First-principles data

## Mo2NbSe2Te4 [P3m1, no. 156], neutral vacant Te site (site 3 of 4), 36 atoms/cell
mBEEF results
remark: doubtful: the cells may differ in a second way, such as a distortion that only some of them made, so their differences needn't come from the stated change
density of states within about 0.4 eV of the Fermi energy: 0.422 states/eV per atom